ZrCl3 (space group P-62m, No. 189) by r²SCAN => optical permittivity ε_opt 7.99
Cu2CoRhO4 (space group C2/m, No. 12) by PBEsol => optical permittivity ε_opt 14.57, lowest Γ-point optical vibrational wavenumber 103 cm^-1, maximum phonon frequency ω_max at Γ (with NAC) 698 cm^-1, average frequency ω_avg of the polar lattice vibrations 573 cm^-1
FeSbSe (space group P21/c) by r²SCAN => optical permittivity ε_opt 23.68, frequency of the lowest-lying optical mode 98 cm^-1, maximum phonon frequency ω_max at Γ (with NAC) 348 cm^-1, maximum principal refractive index n_max 4.92, average Born effective charge of Fe -5.92 e
Cd2Ru(CN)6 (space group P-31m, No. 162) by r²SCAN => optical permittivity ε_opt 3.67
CaSO4 (space group I222, No. 23) by r²SCAN => optical permittivity ε_opt 2.42, lowest Γ-point optical vibrational wavenumber 43 cm^-1, maximum phonon frequency ω_max at Γ (with NAC) 1233 cm^-1; vs expt.: CaSO4 (anhydrite, Cmcm): electronic permittivity 2.5 (polycrystal, optical frequencies)
cinnabar HgTe by r²SCAN => optical permittivity ε_opt 12.22, lowest Γ-point optical vibrational wavenumber 21 cm^-1, maximum phonon frequency ω_max at Γ (with NAC) 181 cm^-1, average frequency ω_avg of the polar lattice vibrations 33 cm^-1; vs expt.: HgTe (F-43m): electronic permittivity 14.1 (1.4e+18 carriers per cm³, 296 K, n-type, background value at plasma edge, zero field, infrared plasma reflection)
HgZn(SeCN)4 (space group I-4, No. 82) by r²SCAN => optical permittivity ε_opt 3.62, lowest Γ-point optical vibrational wavenumber 37 cm^-1, maximum phonon frequency ω_max at Γ (with NAC) 2212 cm^-1
Li2CuAs (space group F-43m) by r²SCAN => optical permittivity ε_opt 13.19, lowest Γ-point optical vibrational wavenumber 136 cm^-1, maximum phonon frequency ω_max at Γ (with NAC) 401 cm^-1
Y2BiPa3O12 (space group Cmmm, No. 65) by r²SCAN => optical permittivity ε_opt 5.47, lowest Γ-point optical vibrational wavenumber 78 cm^-1, maximum phonon frequency ω_max at Γ (with NAC) 646 cm^-1
Be(N3)Br (space group P2/c, No. 13) by r²SCAN => optical permittivity ε_opt 3.08
HgGaBSe4 (space group Pc, No. 7) by r²SCAN => optical permittivity ε_opt 7.88
PmTaO4 (space group P2/c, No. 13) by r²SCAN => optical permittivity ε_opt 4.32, lowest Γ-point optical vibrational wavenumber 109 cm^-1, maximum phonon frequency ω_max at Γ (with NAC) 828 cm^-1, average frequency ω_avg of the polar lattice vibrations 233 cm^-1
BaSiTeO6 (space group P312, No. 149) by r²SCAN => optical permittivity ε_opt 3.17, lowest Γ-point optical vibrational wavenumber 95 cm^-1, maximum phonon frequency ω_max at Γ (with NAC) 816 cm^-1
GeBr2 (space group P-3m1, No. 164) by r²SCAN => optical permittivity ε_opt 5.22, lowest Γ-point optical vibrational wavenumber 13 cm^-1, maximum phonon frequency ω_max at Γ (with NAC) 211 cm^-1
VO2F (space group Cc, No. 9) by r²SCAN => optical permittivity ε_opt 5.14
Ti2O3(CNO)2 (space group C2/m, No. 12) by r²SCAN => optical permittivity ε_opt 4.81
TlPbOF (space group Pmc21, No. 26) by r²SCAN => optical permittivity ε_opt 5.36
TiGeO4 (space group P21212, No. 18) by PBEsol => optical permittivity ε_opt 6.20, lowest Γ-point optical vibrational wavenumber 161 cm^-1, maximum phonon frequency ω_max at Γ (with NAC) 793 cm^-1, average frequency ω_avg of the polar lattice vibrations 257 cm^-1
LiSc(CN2)2 (space group C2/m, No. 12) by HSE06 => optical permittivity ε_opt 3.83, lowest Γ-point optical vibrational wavenumber 153 cm^-1, maximum phonon frequency ω_max at Γ (with NAC) 2306 cm^-1
rhombohedral CsGeCl3 (space group R3m) by HSE06 => optical permittivity ε_opt 3.16, lowest Γ-point optical vibrational wavenumber 26 cm^-1, maximum phonon frequency ω_max at Γ (with NAC) 304 cm^-1, average frequency ω_avg of the polar lattice vibrations 31 cm^-1
Li2SiN2 (space group I-42d, No. 122) by r²SCAN => optical permittivity ε_opt 4.20, frequency of the lowest-lying optical mode 79 cm^-1, maximum phonon frequency ω_max at Γ (with NAC) 1006 cm^-1
cubic antiperovskite Mg3AsN by r²SCAN => optical permittivity ε_opt 8.62, frequency of the lowest-lying optical mode 140 cm^-1, maximum phonon frequency ω_max at Γ (with NAC) 626 cm^-1
BiThO3(IO3) (space group Pc) by r²SCAN => optical permittivity ε_opt 4.87
Tl2GeI4 (space group P21212, No. 18) by r²SCAN => optical permittivity ε_opt 6.08